First-principles data

| Compound | Space group | Case | Functional | Remark | Result |
|---|---|---|---|---|---|
| Sn2Si5C2Ge5 | P1 | neutral Ge-on-Sn antisite (next to 4 Ge), 28-atom cell | r2SCAN+rVV10 | - | density of states within about 0.4 eV of the Fermi level 0.094 states/eV per atom |
| Pt₂CaGeSi | P4/nmm, #129 | point defect Ptᵢ[0], 30 atoms/cell | WC | - | density of states within about 0.4 eV of the Fermi level 0.401 states/eV per atom |
| Mo₂TaS₃Se₃ | Cm, #8 | point defect V_Se[0] (site 2 of 3), 27 atoms/cell | rVV10 | - | density of states within about 0.4 eV of the Fermi level 0.452 states/eV per atom |
| InNi₄Ca₂Si₃ | P4̄m2, #115 | point defect V_Si[0] (4-fold site), 30 atoms/cell | DFT-PBEsol | - | density of states within about 0.4 eV of the Fermi level 0.585 states/eV per atom |
| eta-Fe₅Si₃ | - | point defect Rh_Si, on 1 of 12 sublattice sites | DFT-PBEsol | - | density of states within about 0.4 eV of the Fermi level 0.907 states/eV per atom; spin polarisation near the Fermi level -31.31 %; net spin moment of the cell 32.92 μB; largest spin moment on one atom 2.327 μB |
| NbTaSi₂P₂ | P4mm, #99 | point defect C_P (next to 4 Nb, 4 P and 1 Ta), on 1 of 16 sublattice sites | DFT-r2SCAN | - | density of states within about 0.4 eV of the Fermi level 0.221 states/eV per atom |
| WTaS₂Se₂ | P3m1, #156 | point defect V_Ta[0], 24 atoms/cell | TM | - | density of states within about 0.4 eV of the Fermi level 0.262 states/eV per atom |
| BiNi₂Sc₅ | I4/mcm, #140 | point defect Scᵢ[0], 32 atoms/cell | DFT-r2SCAN | - | density of states within about 0.4 eV of the Fermi level 0.946 states/eV per atom |
| Au₃Pt | P6̄m2, #187 | point defect Co_Pt, on 1 of 9 sublattice sites | DFT (LDA) | doubtful | density of states within about 0.4 eV of the Fermi level 0.502 states/eV per atom |
| Au₄Ti | C2/m, #12 | point defect Pd_Ti, on 1 of 6 sublattice sites | DFT-HSE06 | - | density of states within about 0.4 eV of the Fermi level 0.292 states/eV per atom |
| Fe₃GeTe₂ | P6₃/mmc, #194 | point defect V_Te[0], 36 atoms/cell | rVV10 | - | density of states within about 0.4 eV of the Fermi level 0.782 states/eV per atom; spin polarisation near the Fermi level -18.79 %; net spin moment of the cell 38.43 μB; largest spin moment on one atom 2.550 μB |
| TiHf₇C₆N₂ | Cm, #8 | - | HSE03 | - | density of states within about 0.4 eV of the Fermi level 0.126 states/eV per atom |
| D019 SnNi₃ | - | point defect Li_Ni, on 1 of 18 sublattice sites | DFT-HSE06 | - | density of states within about 0.4 eV of the Fermi level 0.387 states/eV per atom |
| PdMo₂V₃ | P4/mmm, #123 | point defect Vac_Pd[0], 24 atoms/cell | vdW-DF-cx | - | density of states within about 0.4 eV of the Fermi level 1.010 states/eV per atom |
| 5H-AlCaSi | - | - | DFT-HSE06 | - | density of states within about 0.4 eV of the Fermi level 0.274 states/eV per atom |
| ZnRhHfSc | P4mm, #99 | point defect Li_Zn, on 1 of 8 sublattice sites | DFT-HSE06 | doubtful: the cells may differ in a second way, such as a distortion that only some of them made, so their differences needn't come from the stated change | density of states within about 0.4 eV of the Fermi level 0.494 states/eV per atom |
| SnAl₅Sr₃Ba₂ | P6̄m2, #187 | point defect Zn_Al (3-fold site), on 1 of 20 sublattice sites | HSE12s | doubtful | density of states within about 0.4 eV of the Fermi level 0.305 states/eV per atom |
| L12 SnPt₃ | Pm3̄m, #221 | point defect Li_Sn, on 1 of 8 sublattice sites | optPBE-vdW | - | density of states within about 0.4 eV of the Fermi level 0.487 states/eV per atom |
| AgKFr₂F₆ | Fm3̄m, #225 | point defect Fᵢ[0], 30 atoms/cell | DFT-r2SCAN | - | density of states within about 0.4 eV of the Fermi level 0.639 states/eV per atom |
| Ta₃Ti₃Ge₄ | C2, #5 | - | DFT-HSE06 | - | density of states within about 0.4 eV of the Fermi level 0.274 states/eV per atom |
| Ni₇Sc | P6̄m2, #187 | point defect V_Ni[0] (site 2 of 3), 24 atoms/cell | optB86b-vdW | - | density of states within about 0.4 eV of the Fermi level 1.387 states/eV per atom; spin polarisation near the Fermi level -31.00 %; net spin moment of the cell 5.652 μB; largest spin moment on one atom 0.385 μB |
| Nb2VMo | Fm-3m | neutral Mo-on-V antisite, 32-atom cell | HSEsol | - | density of states within about 0.4 eV of the Fermi level 0.959 states/eV per atom |
| UGeTe | I4/mmm, #139 | point defect Ge_Te[0], 30 atoms/cell | DFT-PBEsol | - | density of states within about 0.4 eV of the Fermi level 2.076 states/eV per atom; spin polarisation near the Fermi level 69.38 %; net spin moment of the cell 17.16 μB; largest spin moment on one atom 1.663 μB |
| Cu₅Ag₄Co₃ | P3m1, #156 | point defect Cd_Cu (site 2 of 5), with 20% cadmium | WC | - | density of states within about 0.4 eV of the Fermi level 0.597 states/eV per atom; spin polarisation near the Fermi level -48.98 %; largest spin moment on one atom 1.717 μB |